Calculated properties

- amorphous SiO2 surface with a coverage of 4.1 OH/nm², etch step (*O)3SiF + H2(g) → (*O)2SiHF + *OH (H2 breaking the Si-O back bond), fourfold-coordinated Si, initially 1.58 Å from F and 1.60/1.61/1.63 Å from its O neighbors, 1.63 Å bond dissociates, 1.45 nm² simulation cell: rev-vdW-DF2//r2SCAN+rVV10 (remark: r2SCAN+rVV10 missed its lab check on barriers; one patch of a glass that a learned potential made; one site of one small amorphous model; the reference surface relaxed to a lower form; the surface is metastable, as it has a lower form) forward barrier from the adsorbed state 2.30 eV, ΔE_TS vs. isolated reactants 2.23 eV, reverse activation energy 2.13 eV
- Si(110):H (1 H per top Si), etch step (*Si)(*SiH)2SiH + HF(g) → (*Si)(*SiH)2SiF + H2(g) (HF replacing H), simulation box with 1.25 nm² in-plane area: HSE06-D3(BJ)//r2SCAN+rVV10 with a CCSD(T) cluster correction (remark: r2SCAN+rVV10 missed its lab check on barriers) forward barrier from the adsorbed state 1.67 eV, ΔE_TS vs. isolated reactants 1.58 eV, activation energy of the reverse reaction starting from the adsorbed products 2.53 eV
- OH- and NH-terminated β-Si3N4(0001) (6.0 OH/nm², 6.0 NH/nm²), reaction O-H* + Ru(EtCp)(dmpd) → O-Ru(EtCp)* + Hdmpd (Ru(EtCp)(dmpd) = (2,4-dimethylpentadienyl)(ethylcyclopentadienyl)ruthenium), 1.50 nm² of surface per supercell: HSE06-D3(BJ)//r2SCAN+rVV10 (remark: r2SCAN+rVV10 missed its lab check on barriers; the slab has a lower form) activation energy E_a referenced to the adsorbed state 1.19 eV, saddle-point energy relative to the isolated reactants 0.13 eV
- otherwise bare Si(001)-(2×1) with one Ge atom immediately beneath the site, reaction BH2* → BH* + H* (decomposition of an adsorbed fragment; the group's H moves to a surface Si atom that is three or more bonds from its site, and its B atom bonds to a surface Si atom that is two bonds from its site) at the two atoms of one dimer (Si-BH2 and Si-H), slab model with a 2.36 nm² lateral cell: rev-vdW-DF2//r2SCAN+rVV10 (remark: r2SCAN+rVV10 missed its lab check on barriers; a spin crossing wasn't calculated; a structure isn't fully relaxed; the path was followed in a higher electronic state; the surface rearranged as it relaxed) activation barrier 1.81 eV, reverse activation energy 2.08 eV
- bare amorphous HfO2, etch step CH3Cl(g) → CH3 (on 1 O) + Cl (on 1 Hf) (CH3Cl breaking its C-Cl bond), 1.19 nm² cell: r2SCAN+rVV10 (remark: not checked against measurements; one patch of a glass that a learned potential made) activation energy E_a, referenced to the adsorbed state 1.30 eV, ΔE_TS (relative to the separated reactants) 0.22 eV, reverse activation energy 2.04 eV